Computed values

| crystal | system | functional | remark | ground-state partial charge on Zr from Bader analysis [e] | Bader charge of Zr with the core hole (hole charge included) [e] | spread of the Zr 3d5/2 initial-state shifts across like atoms (highest minus lowest) [eV] |
|---|---|---|---|---|---|---|
| hydroxylated (-111) face of monoclinic-phase ZrO₂ bearing 4.5 bridging OH groups per square nanometer | surface Zr atom (bonded to 6 O, and to Cl of the adsorbate; 1.6 Å below the adsorbate-free surface's top heavy atom; one of 2 alike) beside intact adsorbed BCl3, adsorbed at an areal density of 0.75/nm² | r²SCAN on r²SCAN+rVV10 geometries | a bond of the surface opens | 2.62 | 2.67 | 0.27 |